At the DFT-PBEsol level, O substituting for N (site 2 of 5) in Zr8C3N5 [Cm] (20% O) shows an a-axis lattice constant of 10.81 Å, a unit-cell edge length b of 3.250 Å, a c lattice constant of 11.26 Å, a mean distance between the dopant and its 6 nearest neighbours of 2.361 Å and a ΔV_atom/V_atom of 0.147 %.
According to DFT (LDA), the (11-20) surface of potassium titanium selenide (KTiSe2) [R3m, no. 160] (7.5-Å-thick slab) (remark: doubtful: it includes the strain energy of another functional's geometry) has a γ_surf of 0.45 J/m2.
At the MACE-MPA-0 (machine-learned potential) level, the (001) surface of β-NiH (11.0-Å-thick slab) shows a γ_surf of 2.56 J/m2.
At the DFT-PBEsol level, a (110) film of BN (about 8 Å thick, with In for the outermost B) shows a mean nearest-neighbour distance of 1.657 Å, a thickness d from the bottommost to the topmost atom of 7.964 Å and a distance from a substituted site to the nearest host atom in the film of 2.210 Å.